| formula | case | functional | remark | NQCC C_Q for Ga-71 [MHz] |
|---|---|---|---|---|
| amorphous InGaZnO4 of low density (5.53 g/cm³) | Ga atom (bonded to 4 O at 1.84 to 1.92 Å), defect-free, quenched sample 7 | HSE06 on r2SCAN geometries | such values missed their lab check; a learned potential made the glass; the sign means little, as η is near 1 | 12.3 |